Calculated properties

crystal  symmetry  system  theory  remark  result
SnSSe  P-3m1  -0.8% biaxial strain in the (0001) plane  vdW-DF-cx  -  mean atomic volume 24.6 Å^3/atom
CoAuSi2As2  R3m, No. 160  -  AM05  -  electronic DOS in a window of about ±0.2 eV centered on the Fermi energy 0.586 states/eV per atom
CoZn5O6  P3m1, No. 156  +1% biaxial strain in the (0001) plane  DFT (PBE)  doubtful  electronic DOS in a window of about ±0.4 eV centered on the Fermi energy 0.106 states/eV per atom; spin polarisation near the Fermi level -80.37 %
ordered CaTe0.75Se0.25  Pm-3m, No. 221  -  MACE-MPA-0 (machine-learned potential)  -  E_form -1.74 eV atom⁻¹